Computed values

LDA predicts that a sheet of VPBr (space group P63mc) (2 layers) has a density of states within about 0.2 eV of the Fermi energy of 0.994 states/eV per atom, a spin polarization P close to the Fermi level of -6.88 % and a maximum local spin moment of 0.206 μB.

rev-vdW-DF2 gives neutral V(Ge) (site 2 of 5) in SnSi4Ge5 (space group Cm) (30-atom cell, from the pure elements) (remark: doubtful: it includes the strain energy of another functional's geometry) an E_form of 1.90 eV.

PBE+D3(BJ) gives neutral Li(i) in zinc-blende ZnSe (space group F-43m) (32-atom cell, Zn-rich) (remark: doubtful: it includes the strain energy of another functional's geometry) an E_form of 0.60 eV.

PBE predicts that NiCuAg intermetallic (space group Cmcm) (remark: doubtful: it includes the strain energy of another functional's geometry) has a formation energy per atom of 0.17 eV/atom.